Simulation summary

We ran DD-PBE0 on HSE06 geometries on C on Al's site next to Ga on Al's site in alpha-Al2O3 (space group R-3c) (charge +3, spin 1, about C1 symmetry) and found that its net spin on all the Al atoms is -0.04 electrons, its net spin on all the C atoms is 0.00 electrons, its net spin on all the Ga atoms is 0.00 electrons and its net spin on all the O atoms is 2.04 electrons.
We ran PBEsol on HSE06 geometries on Ca on Al's site next to Sc on Al's site in wurtzite AlN (space group P63mc) (charge 0, spin 1/2, about C1 symmetry) and found that its net spin on all the Al atoms is 0.02 electrons, its net spin on all the Ca atoms is 0.05 electrons, its net spin on all the N atoms is 0.94 electrons and its net spin on all the Sc atoms is 0.00 electrons.